Simulation summary

formula, symmetry, system, method, result
Heusler TiRu2Al, Fm-3m, -, GGA-PBE, average DOS within approximately ±0.2 eV of the Fermi level 0.906 states/eV per atom; mean Fermi speed 3.296 10⁵ m/s
tetragonal intermetallic TaNiAl2, I-4m2, "-4.5% [001] uniaxial strain, lateral dimensions fixed", optB86b-vdW, average DOS within approximately ±0.2 eV of the Fermi level 0.738 states/eV per atom; mean Fermi speed 3.177 10⁵ m/s; elastic strain energy 20.70 meV atom⁻¹; uniaxial stress (tension positive) -10.15 GPa
monoclinic ordered W0.8Mo0.2N, Cm, -, revPBE, average DOS within approximately ±0.2 eV of the Fermi level 0.543 states/eV per atom
rhombohedral ordered Zr0.5Ti0.5N, R-3m, "(0001) biaxial strain, ε = +1.6%", GGA-PBE, average DOS within approximately ±0.2 eV of the Fermi level 0.393 states/eV per atom; elastic strain energy 7.431 meV atom⁻¹; direction-averaged in-plane stress σip (positive for tension) 6.939 GPa